{"compound": "CaGeNi", "space_group": "P4/nmm, no. 129", "system": "(100) slab, 10.3 Å thick film", "method": "HISS", "work function Φ [eV]": 3.27}